Calculated properties

Compound & Symmetry & System & Functional & Remark & Result \\
\hline
Al₃As₄Ga₂Sb & Cm, monoclinic & Zn_Ga (next to 1 As and 3 Sb), 1 of 6 replaced & PBEsol & doubtful & substitution energy 0.3 eV \\
C₃HfNbTa & Imm2, orthorhombic & V_Hf×, 30-site supercell, all Δμ = 0 relative to the elemental phases & PET-OMat-S (machine-learned potential) & - & defect formation energy 5.5 eV \\
C₂Ca₃Hf₃Sn₂ & P4̄m2, tetragonal & - & SCAN & doubtful: it includes the strain energy of another functional's geometry & energy of formation -0.4 eV/atom \\
ThIrGa & P31m & Ru substituting for Ir (next to 3 Ga and 6 Th), 1 in 9 & r2SCAN+SOC & - & density of states within about 0.4 eV of the Fermi level 0.592 states/eV per atom \\
Cs2AgYCl6 & Fm-3m & Ba substituting for Y, 1 in 4 & PBEsol & - & substitution energy 2.1 eV \\
B2 CoAl & Pm-3m & - & PBE & - & volume 11 Å³/atom \\
ReSi₄Ta & C2/m, monoclinic & - & PBE & - & lattice constant a 8.570 Å; lattice constant b 3.230 Å; lattice constant c 6.522 Å; density 9.534 g/cm³; mean distance to the nearest neighbour 2.637 Å; β of the conventional cell 112.3 ° \\
chromium silicon telluride & R3̄, rhombohedral & isolated sheet, number of layers: 1 & rev-vdW-DF2 & - & mean electron mass 0.64 m_e \\
RbF & Fm-3m & (001) surface, 8.2 Å film & PBEsol & - & ionization energy 5.4 eV \\
GaSnTe₂ & P4/mmm, tetragonal & V_Ga×, 32-site supercell, all Δμ = 0 relative to the elemental phases & PBEsol & doubtful & defect formation energy 0.4 eV \\
Ge₃P₈Sn₃ & P6̄, hexagonal & - & PET-MAD-S 1.6 (machine-learned potential) & - & energy of formation 0.1 eV/atom \\
Ge₂N₄Si & Cc, monoclinic & V_N× (site 3 of 4), simulation box of 28 atoms & PBEsol & - & largest spin moment on one atom 0.223 μB \\